{"compound": "HfMoO5", "space_group": "Pm", "system": "-1.5% uniaxial strain along [100]", "method": "GGA-PBE", "maximum first-shell bond length around molybdenum [Å]": 2.159, "avg. transverse strain ε_T [%]": 0.430}
{"compound": "orthorhombic ZrMoO6", "space_group": "No. 25", "system": "(100) biaxial strain, ε = -1%", "method": "GGA-PBEsol", "maximum first-shell bond length around molybdenum [Å]": 1.947, "(100) out-of-plane strain [%]": 0.184}
{"compound": "W5Mo2", "space_group": "Fmmm", "system": "-1.5% biaxial strain in the (001) plane", "method": "GGA-PBE", "maximum first-shell bond length around molybdenum [Å]": 2.761, "(001) out-of-plane strain [%]": 1.214}
{"compound": "monoclinic CrMoB8", "space_group": "No. 12", "system": "(010) biaxial strain, ε = +1%", "method": "GGA-PBEsol", "maximum first-shell bond length around molybdenum [Å]": 2.306, "(010) out-of-plane strain [%]": -0.447}
{"compound": "orthorhombic Hf2Mo2CN", "space_group": "No. 65", "method": "GGA-PBEsol", "maximum first-shell bond length around molybdenum [Å]": 2.094}
{"compound": "monoclinic ordered W0.8Mo0.2", "space_group": "No. 12", "system": "(100) biaxial strain, ε = +0.8%", "method": "GGA-PBEsol", "maximum first-shell bond length around molybdenum [Å]": 2.758, "(100) out-of-plane strain [%]": -0.658}
{"compound": "orthorhombic TaNbMo2Al12", "space_group": "No. 47", "method": "r²SCAN", "maximum first-shell bond length around molybdenum [Å]": 2.870}
{"compound": "orthorhombic HfZrMo2Si2", "space_group": "No. 26", "system": "(001) biaxial strain, ε = -1.6%", "method": "r²SCAN", "maximum first-shell bond length around molybdenum [Å]": 2.721, "(001) out-of-plane strain [%]": 1.342}